Calculated properties

Q: What does DD-PBE0 on HSE06 geometries give for interstitial C in diamond cubic Si in Fd-3m (charge -1, spin 1/2, about Cs symmetry, nucleus: Si with 4 Si at 2.36 to 2.44 Å, 5.72 Å from the atom with the most spin) (remark: the isotropic part lacks core polarization)?
A: The isotropic ²⁹Si hyperfine coupling a is -70.4 MHz and the axial ²⁹Si hyperfine coupling b (A∥ = a + 2b) is -3.62 MHz.

Q: What does DD-PBE0 on HSE06 geometries give for a complex of a vacancy on the Si sublattice and O at the C position in 4H-SiC in No. 186 (4H polytype, charge 0, spin 1, on the hexagonal site of C and the quasi-cubic site of Si, about Cs symmetry, nucleus: Si with 4 C at 1.84 to 1.90 Å, 1.84 Å from the atom with the most spin, mean of 2 alike) (remark: the isotropic part lacks core polarization)?
A: The isotropic ²⁹Si hyperfine coupling a is 10.7 MHz and the axial ²⁹Si hyperfine coupling b (A∥ = a + 2b) is -0.76 MHz.